DFT results

Ba12Pd5Cu [C2/m] | r²SCAN+rVV10 | closest Ba–Pd contact distance 3.14 Å | closest Ba–Cu contact distance 3.20 Å
KAgPd2F8 [P2/m] | r2SCAN | average partial charge on potassium by Bader partitioning 0.90 e | average partial charge on silver by Bader partitioning 0.94 e | average partial charge on palladium by Bader partitioning 1.58 e | average partial charge on fluorine by Bader partitioning -0.63 e